Ti6TeSe (space group Pm-3)
functional: DFT (PBEsol)
formation energy per atom: -0.4 eV atom⁻¹

La2IrRh2Hg (space group C2/m)
functional: DFT (PBEsol)
formation energy per atom: -0.5 eV atom⁻¹